Computed values

## HgAsP (space group R3m), (11-20) surface, 10.2 Å film
mTASK results
electron affinity: 4.26 eV

## Cd3Mg2S5 (space group Imm2), (100)-oriented surface, 8.1 Å thick layer
GGA-PBEsol results
electron affinity: 3.98 eV

## NaGeBiTe3 (space group P3m1), (11-20)-oriented surface, 4.3 Å thick layer
HSE results
electron affinity: 3.10 eV

## AcKSeTe (space group R3m), (11-20)-oriented surface, 7.0 Å thick layer
GGA-PBEsol results
electron affinity: 2.60 eV

## AlIn2As3 (space group C2221), (110)-oriented surface, 5.6 Å thick layer
r²SCAN results
remark: doubtful: the cells may differ in a second way, such as a distortion that only some of them made, so their differences needn't come from the stated change
electron affinity: 3.87 eV

## SnZnTl2Se4 (space group I-42m), (100)-oriented surface, 8.0 Å thick layer
r²SCAN results
electron affinity: 4.76 eV

## Pd2GeO6, nitrogen replacing oxygen (next to 2 Ge and 1 Pd) in a sheet, 1 in every 30 substituted
r²SCAN results
remark: doubtful
electron affinity: 6.48 eV

## Pt4HfS2Se8 (space group Cm), atomically thin sheet, 2-layer stack
rVV10 results
remark: doubtful
electron affinity: 5.06 eV

## CsBr2 (space group I4/mmm), (110)-oriented surface, 3.4 Å thick layer
HSE results
electron affinity: 2.74 eV

## γ-TeO2, (100)-oriented surface, 6.4 Å thick layer
GGA-PBEsol results
electron affinity: 3.87 eV

## InZnAsTe (space group R3m), (11-20)-oriented surface, 4.3 Å thick layer
r2SCAN+rVV10 results
electron affinity: 3.46 eV

## TiCdTeO6 (space group P312), (11-20)-oriented surface, 10.3 Å thick layer
HSE results
electron affinity: 4.85 eV